DFT results

With G0W0@r²SCAN, we obtain for Ba2Sr2O(O2)3 [Pmma] a one-shot GW band gap of 5.60 eV.